First-principles data

interstitial O at the (211) twin boundary in C11b WSi2 (one solute atom per 0.85 nm²) was studied in RPBE (remark: not checked against measurements), where its most negative segregation energy from an interstitial site in bulk WSi2 (negative if segregation is favoured) equals -1.94 eV.